monoclinic hafnium(IV) oxide [No. 14], Mg on the Hf site complexed with S on the O site (Mg_{Hf}–S_{O}), charge -1, spin 1/2, on the O site with 3 Hf at a mean 2.08 Å, about C1 symmetry, nucleus: O with 3 Hf at 2.08 to 2.14 Å, 3.0 Å from the atom with the most spin by DD-PBE0 on HSE06 geometries (remark: this charge is never the stable one) => isotropic ¹⁷O HFCC -7.46 MHz, axial component of the ¹⁷O hyperfine tensor, (A∥ − A_iso)/2 -4.18 MHz, ¹⁷O quadrupole coupling constant 1.71 MHz, N↑ − N↓ in the atom's Voronoi cell 0.030 electrons
α-Al2O3 [R-3c], Y on Al's site next to Zn on Al's site, charge +2, spin 3/2, about C1 symmetry, nucleus: O with 3 Al at 1.90 to 1.96 Å, 2.81 Å from the atom with the most spin by r2SCAN on HSE06 geometries (remark: the ground state is unsure; in a test radical the isotropic part was over 25% off the all-electron value) => isotropic ¹⁷O HFCC -28.4 MHz, axial component of the ¹⁷O hyperfine tensor, (A∥ − A_iso)/2 -32.8 MHz